CCSD(T)//ωB97X-D3(BJ) predicts that the gas-phase dissociative ionization e⁻ + MgH(OEt) → Mg(OEt)⁺ + H + 2 e⁻ (remark: not checked against measurements) has a thermochemical threshold E<sub>th</sub>(0 K) of 10.26 eV.
r2SCAN+rVV10 predicts that the reaction O-H* + MoOCl4 → O-MoOCl3* + HCl at a full inhibitor layer of aniline (bound by aniline + OH* → C6H6N* + H2O; 4.5 per nm²) on a-Al<sub>2</sub>O<sub>3</sub> (7.2 OH/nm²) (1.11 nm² supercell) (remark: not checked against measurements; from a constrained structure, not a true saddle; one patch of a glass that a learned potential made; the slab has a lower form) has a saddle-point energy relative to the isolated reactants of 2.46 eV and an inhibitor-induced shift in transition-state energy (inhibited minus uninhibited surface, each at its best site) of 3.72 eV.
ωB97X-D3(BJ) gives gaseous MoOCl(NEt2) (name: chloro(diethylamido)oxomolybdenum) (remark: a ground state's spin is unsure) a zero-point vibrational energy (ZPVE) of 3.916 eV.
r²SCAN predicts that C<sub>O</sub>–Al<sub>In</sub> in c-In<sub>2</sub>O<sub>3</sub> (charge +4, C1 symmetry, local vibrational mode: the 5th highest of 7 found about its light atoms, mainly a stretch of O-Al) (remark: further local modes may be missing) has a mode kinetic energy fraction on O at 1.75 Å from the defect's Al of 0.57, a KE(defect Al)/KE(mode) of 0.25, a fractional contribution to the mode's kinetic energy from the larger contributor of 2 oxygen atoms 1.28 Å from the defect's carbon of 0.03, a fractional contribution to the mode's kinetic energy from the smaller contributor of 2 oxygen atoms 1.28 Å from the defect's carbon of 0.03, a KE(defect C)/KE(mode) of 0.03 and a fractional contribution to the mode's kinetic energy from the larger contributor of 2 oxygen atoms 1.77 Å from the defect's aluminum of 0.03.
LDA on r2SCAN+rVV10 geometries gives polar orthorhombic Pca2₁ ZrO<sub>2</sub> with a proton bound to O at the 180° domain wall on (100) (with the tetragonal pattern reversed and the polar layers in register, charge +1, defect at (0.25, 0.75, 0.25) of the non-polar parent's cell, 3-fold O site, one defect per 51 Å² of wall, wall moving with oxygen crossing the cation plane) (remark: not checked against measurements) a clean-wall barrier for an equal wall area of 0.103 eV.
r²SCAN predicts that the point defect V<sub>La</sub> in Al<sub>2</sub>La (#227) (remark: not checked against measurements) has a migration volume of 6.5 Å³, an attempt frequency from Vineyard theory of 0.53 THz and a modulus of the transition state's imaginary vibrational frequency of 1.2 THz.
r2SCAN ΔSCF predicts that an O atom (neighbours Ga at 1.91 Å (which has 4 O), Ga at 1.95 Å (4 O), Zn at 2.01 Å (4 O), In at 2.29 Å (5 O); 2.62 Å from the defect) at an O vacancy (charge 0; the missing O was bonded to 2 In, 1 Ga and 1 Zn; nearest metals In at 1.4 Å, Ga at 1.6 Å, In at 2.5 Å, Zn at 2.6 Å and Ga at 3.7 Å) in a-InGaZnO (In:Ga:Zn = 1:3:2) (remark: not checked against measurements; a learned potential made the glass) has a XPS chemical shift ΔE<sub>b</sub> of the O 1s level relative to its mean in the defect-free film of 0.90 eV.
LAK + Landauer transport gives 7 atomic planes of B1 TaN(111), N-terminated, between CsCl-type NiAl(110) electrodes (bottom-to-top order, 8:11:8 commensurate interface supercell (surface cells per layer), max. strain 2.4%, layer-to-layer twist of close-packed rows 8°, then 8°) (remark: the same calculation in r2SCAN missed its lab check on sharp joins of pure metals; an idealized interface; a lower structure may exist) an area-normalized resistance of 7.64 fΩ m², a mean reflection coefficient for electrons of 88.7 % and a ballistic Landauer conductance per unit area of 0.1161 ×10¹⁵ S/m².
r²SCAN predicts that Cu at the fcc Al Σ5 (310)[001] symmetric tilt GB (substitutional at an Al site 1.3 Å from the GB plane, one solute per 1.01 nm²) (remark: this method missed its lab check) has a segregation energy ΔE<sub>seg</sub> from a bulk Al substitutional site (negative if bound) of -0.27 eV.
BEEF-vdW on rescaled rev-vdW-DF2 geometries gives a single fluorine atom substituted into the copper lattice 5.4 Å beneath the (100) face (remark: the same calculation in rev-vdW-DF2 missed its lab check on pure metals) a substitution energy of F for Cu (F referenced to gas-phase HF minus ½ H<sub>2</sub>, Cu to solid Cu) of 1.70 eV.
r²SCAN predicts that a Ga atom (bonded to 4 O; 3.45 Å from the defect) at interstitial H (charge +1; as a hydroxyl; nearest metals In at 2.6 Å, In at 2.7 Å, Ga at 2.8 Å, In at 2.8 Å and Ga at 2.9 Å) in amorphous In-Ga mixed oxide with a molar In-to-Ga ratio of 1:1 (remark: not checked against measurements; a learned potential made the glass; without the cell's charged background, about 0.2 eV higher per unit of positive charge; with the core hole its sign may differ) has an initial-state Ga 1s binding energy relative to the average for gallium in the defect-free film of 0.54 eV and a Ga 1s binding energy shift without final-state effects, relative to the same atom in the absence of the defect of 0.09 eV.
r2SCAN+rVV10 gives an N atom (bonded to 2 C and Zr, and to Hf of the surface; one of 2 alike) of intact adsorbed Zr(NMe2)4 on monoclinic HfO<sub>2</sub>(-111) hydroxylated to 2.3 bridged and 2.3 terminal OH groups/nm² (surface coverage 0.76 nm⁻²) (remark: at best metastable, as a reacted form is lower) a r(N-C) of 1.48 Å, a r(N-Zr) of 2.35 Å, an interatomic distance of the N-Hf bond (adsorbate to substrate) of 2.39 Å and a height above the topmost non-hydrogen atom of the adsorbate-free surface of 0.9 Å.